First-principles data

Within r²SCAN, Zn3BeTe4 (space group P-43m) (-3% biaxial strain in the (001) plane) (remark: without LO-TO splitting) is found to have a top optical phonon of 434 cm-1.